Calculated properties

With r²SCAN, we obtain for CaMg4Pt2 in P4_2/mnm an electronic density of states at the Fermi level N(E_F) of 0.40 per eV per atom.
With r²SCAN, we obtain for Ba2Mg3In5 in P-4m2 an electronic density of states at the Fermi level N(E_F) of 0.45 per eV per atom.
Calculations on Fe3AsN in I4/mcm with r²SCAN yield an electronic density of states at the Fermi level N(E_F) of 0.48 per eV per atom.
Calculations on Ca6LaTe8 in Fm-3m with r²SCAN+rVV10 yield an electronic density of states at the Fermi level N(E_F) of 0.51 per eV per atom.
Calculations on La2YAu2Zn2Si4 in Immm with r²SCAN yield an electronic density of states at the Fermi level N(E_F) of 0.37 per eV per atom.
Calculations on Zr3InCN in P-3m1 with r²SCAN yield an electronic density of states at the Fermi level N(E_F) of 0.42 per eV per atom.
Calculations on CaCu4Au in F-43m with r²SCAN yield an electronic density of states at the Fermi level N(E_F) of 0.45 per eV per atom.
Calculations on Ag3TeSe2 in C2/m with r²SCAN+rVV10 yield an electronic density of states at the Fermi level N(E_F) of 0.31 per eV per atom.
Calculations on W5Mo in Cmmm with r²SCAN yield an electronic density of states at the Fermi level N(E_F) of 0.43 per eV per atom.
Calculations on BaMg2NiZn in P4/mmm with r²SCAN yield an electronic density of states at the Fermi level N(E_F) of 0.49 per eV per atom.
With r²SCAN, we obtain for SrCu2Al9 in I4_1/amd an electronic density of states at the Fermi level N(E_F) of 0.36 per eV per atom.
With r²SCAN, we obtain for Pd7Ag5 in Pmm2 an electronic density of states at the Fermi level N(E_F) of 0.70 per eV per atom.